First-principles data

| Compound | Space group | Method | K<sub>0</sub> [GPa] |
|---|---|---|---|
| tetragonal ScPdIn<sub>2</sub> | P4/mmm, #123 | PET-MAD-S 1.6 (machine-learned potential) | 82 |
| Cu2InGaS4 | I-4 | PET-OMAD-S (machine-learned potential) | 77 |
| cubic Ti<sub>2</sub>TaCd | Fm-3m, #225 | MACE-MPA-0 (machine-learned potential) | 118 |
| orthorhombic ScMgAl | Imma, #74 | HISS | 69 |